1. Ga7NP6 (I-4m2): PET-MAD-S 1.6+D3(BJ) (machine-learned potential) (remark: without LO-TO splitting) highest optical phonon frequency at Γ 506 1/cm
2. Ag5Si3 (C2/m): PET-OMAD-S (machine-learned potential) (remark: without LO-TO splitting) highest optical phonon frequency at Γ 430 1/cm